Simulation summary

- InNb(PO₄)₂ [C2/m]: DFT-r2SCAN distance to the convex hull 78 meV atom⁻¹, E_coh 5.55 eV/atom, density 3.50 g/cm^3
- NaLa₂InS₅ [Cmc2₁]: DFT-r2SCAN mean atomic volume 23.3 Å3/atom
- BaPd₃Al₂ [P6/mmm]: DFT-r2SCAN unscreened plasma frequency 4.63 eV, r.m.s. Fermi speed 8.19 ×10⁵ m/s, product of electrical resistivity ρ and carrier mean free path λ 21.2 ×10⁻¹⁶ Ω m², lowest plasma frequency ω_p 2.36 eV, maximum plasma energy ħω_p 7.29 eV, resistivity–mean free path product along the best axis 9.39 ×10⁻¹⁶ Ω m²
- ErCuP₂ [Pnma]: DFT-r2SCAN resistivity–mean free path product along the worst axis 286 ×10⁻¹⁶ Ω m²
- RbLaTiO₄ [P4/nmm]: DFT-r2SCAN rate of change of the band gap with pressure 17.2 meV/GPa, calculated band gap volume deformation potential -1.44 eV, calculated change in the smallest direct energy gap per unit volumetric strain -1.63 eV, bulk modulus B 84.2 GPa
- KSbBr₂F₄ [P4₂/m]: r²SCAN shifted to the HSE06 gap direct absorption onset at α = 1 μm⁻¹ 4.72 eV, calculated absorption onset energy minus bandgap 0.59 eV, direct absorption onset at α = 10 μm⁻¹ 5.69 eV, absorption coefficient at 589 nm from direct transitions 0.00 per μm, photovoltaic efficiency limit of a 0.5 μm film from direct optical transitions 0.0 %
- RbHgAsCl6 [P312]: r²SCAN+rVV10 shifted to the HSE06 gap refractive index for 589 nm light polarised normal to the c axis 2.00, refractive index n in the crystallographic c direction at λ = 589 nm 1.97
- KNaPb2As2 [P3m1]: r²SCAN+rVV10 principal component of the electric field gradient at the potassium site -0.45 ×10²¹ V/m², asymmetry parameter η of the K EFG tensor 0.00, magnitude of C_Q(K) 0.660 MHz, highest pure quadrupole resonance frequency of potassium 0.330 MHz, principal component of the electric field gradient at the sodium site 0.199 ×10²¹ V/m², asymmetry parameter η of the Na EFG tensor 0.00
- Mn4ZnAlC2 [P-6m2]: DFT-r2SCAN (remark: metallic, and in good metals electrons carry most of the heat) Pugh's ratio B/G 1.44, longitudinal speed of sound 6.79 km/s, speed of sound (transverse waves) 4.08 km/s, average sound speed v_avg 4.51 km/s, θ_D 597 K, minimum lattice thermal conductivity κ_min 1.6 W m-1 K-1
- TaBrCl₄ [P-1]: r²SCAN + SOC spin splitting ΔE_VB 0.00 meV, coefficient α of the SOC-induced valence-band spin splitting 0.00 eV Å, spin splitting Δ_CB 0.00 meV, spin-splitting coefficient α_CB 0.00 eV Å
- CsRb₂H₃ [P-3m1]: r²SCAN+rVV10 shifted to the HSE06 gap direct absorption onset at α = 1 μm⁻¹ 3.57 eV, calculated absorption onset energy minus bandgap 0.03 eV, direct absorption onset at α = 10 μm⁻¹ 3.94 eV, absorption coefficient at 589 nm from direct transitions 0.00 per μm, photovoltaic efficiency limit of a 0.5 μm film from direct optical transitions 1.0 %
- IrP3O9 [Cc]: DFT-r2SCAN energy spacing of the two uppermost valence bands 0.00 eV
- Fe₃B₇O₁₃Cl (iron chlorine boracite) [R3c]: r²SCAN+U average Bader volume of Fe 11.2 Å3, average Bader volume of B 1.2 Å3, average Bader volume of O 12.1 Å3, average Bader volume of Cl 27.6 Å3
- MnGeOSe [P21/c]: DFT-r2SCAN electron band mass 1.40 mₑ
- ScPtSi₂ [Cmcm]: DFT-r2SCAN L* value 74, a* (CIELAB colour) 3, yellowness (b*) 1, C* (CIELAB color) 3
- Sc₂Si₃ [Fdd2]: DFT-r2SCAN average Bader volume of Sc 11.2 Å3, average Bader volume of Si 20.1 Å3